Calculated properties

Mn2Ti3GaS8 [#166]
functional: MACE-MPA-0 (machine-learned potential)
remark: not the ground state
mean atomic volume: 19.0 Å3/atom